Zn_Pt in PtRh2Ru (space group I4/mmm) (20% Zn-doped) was studied in r²SCAN, where its density of states within about 0.4 eV of the Fermi level equals 1.039 states/eV per atom.
The (001) face of TcUC2 (space group Pnma) (5.5 Å thick film) was studied in r2SCAN+SOC, where its density of states within about 0.2 eV of the Fermi level equals 1.316 states/eV per atom.
The (001) surface of TlAt (space group Fm-3m) (14.0 Å film) was studied in PBEsol, where its electron affinity equals 3.32 eV.
The (001) face of manganese fluorotitanate (space group Fm-3m) (15.8 Å thick film) was studied in WC, where its electron affinity equals 5.10 eV.
The (110) surface of TiIrCoAl (space group P4mm) (8.5 Å film) was studied in HSE03, where its work function equals 4.75 eV.
Neutral V_Ta (site 5 of 5) in WTa5CN5 (space group Pm) (24 atoms per supercell) was studied in WC, where its density of states within about 0.4 eV of the Fermi level equals 0.245 states/eV per atom.
Within HSE06, SnScTe (space group P4/nmm) is found to have a density of states within about 0.4 eV of the Fermi level of 0.337 states/eV per atom.
A neutral F interstitial in KCrC4H4O10 (space group C2/m) (40-atom cell) was studied in HSE06, where its theoretical widest gap near the Fermi level equals 2.222 eV, its theoretical gap between filled and empty levels equals 2.222 eV, its net spin moment of the cell equals 5 μB and its largest spin moment on one atom equals 2.590 μB.
Au3In3Sb (space group R-3) was studied in r²SCAN, where its density of states within about 0.4 eV of the Fermi level equals 0.367 states/eV per atom.
Within r²SCAN, the (10-10) surface of Mg3Ru2PtSn3 (space group P-62m) (6.5 Å film) is found to have a theoretical band gap of 0.00 eV.
SnAg2Se3 (space group Fdd2) was studied in HISS, where its theoretical gap between filled and empty levels equals 0.632 eV.
Within PET-OMat-S+D3(BJ) (machine-learned potential), Hg3STe2 (space group Cmc21) is found to have a lowest optical phonon at the zone centre (negative if imaginary) of 13.16 cm⁻¹.
Cl_O in hexalithium uranate (space group R-3m) (substitution level 1/24) was studied in r²SCAN, where its net spin moment of the cell equals 1 μB and its largest spin moment on one atom equals 0.874 μB.
Within HISS, Ti_Ga in Ga4Mn (space group R-3m) (substitution level 1/24) is found to have a density of states within about 0.4 eV of the Fermi level of 0.233 states/eV per atom, a spin polarisation near the Fermi level of 0.54 %, a net spin moment of the cell of 1.791 μB and a largest spin moment on one atom of 3.002 μB.
Within r²SCAN, the (100) face of Al2Cu2Ca (space group P4/nmm) (8.3 Å thick film) is found to have a work function of 3.91 eV.
Within optB88-vdW, In3Ga3Se8 (space group R-3m) is found to have a density of states within about 0.4 eV of the Fermi level of 0.271 states/eV per atom.